DFT results

According to r2SCAN, the (11-21) facet of C40 CrSi2 (spin-paired calculation) has a surface energy σ of 2.2 J/m².
According to r2SCAN+rVV10, the (01-15) facet of CdPb3Se4 [R-3m, #166] has a surface energy σ of 0.5 J/m².